DFT results

MACE-MPA-0 (machine-learned potential) gives CeOS (F-43m) a formation energy of -2.23 eV per atom.
r2SCAN gives LaAuGe (P6₃mc, no. 186) a formation energy of -0.99 eV per atom.
rev-vdW-DF2 predicts that Ge₄Bi₃SbTe₁₀ (Pm, no. 6) (remark: doubtful) has a formation energy of -0.14 eV per atom.
rev-vdW-DF2 gives Sn₃C₂Ge (P3m1, no. 156) a formation energy of 0.73 eV per atom.
PBE predicts that WMoTe₄ (P6̄m2, no. 187) (remark: doubtful: it includes the strain energy of another functional's geometry) has a formation energy of -0.18 eV per atom.
PBE predicts that BaCo2CN (Fmmm) has a formation energy of -0.10 eV per atom.
LAK predicts that GeSiCSn (Pmm2) (remark: doubtful: it includes the strain energy of another functional's geometry) has a formation energy of 0.55 eV per atom.
PBEsol predicts that Fe6PtCo (P4/mmm) has a formation energy of -0.03 eV per atom.
PBEsol predicts that GaIn₂As₃ (Cmcm, no. 63) has a formation energy of 0.02 eV per atom.
r2SCAN predicts that InGaBi₂ (R3̄m, no. 166) has a formation energy of 0.10 eV per atom.
r2SCAN+rVV10 predicts that Ge₂BiGaTe₅ (P3m1, no. 156) (remark: doubtful: it includes the strain energy of another functional's geometry) has a formation energy of -0.13 eV per atom.
PBE+D3(BJ) predicts that ZnGeN₂ (P3m1, no. 156) (remark: doubtful: it includes the strain energy of another functional's geometry) has a formation energy of -0.04 eV per atom.